| crystal | system | functional | remark | minimum bond distance r_min(Ru–O) [Å] | Ru-O bond length (max) [Å] | shortest Ru(adsorbate)–O(surface) bond length [Å] | maximum Ru–O bond distance to the substrate [Å] | height along the surface normal, measured from the adsorbate-free slab's topmost heavy atom [Å] |
|---|---|---|---|---|---|---|---|---|
| HfO2(-111) (monoclinic, hydroxylated, 2.3 terminal OH + 2.3 bridging OH + 2.3 H2O per nm²) | Ru atom (bonded to 4 O, and to 2 O of the surface) of intact adsorbed RuO4, coverage 0.76 × 10¹⁴ cm⁻² | r2SCAN+rVV10 | a bond of the surface opens | 1.69 | 1.81 | 2.19 | 2.28 | 0.7 |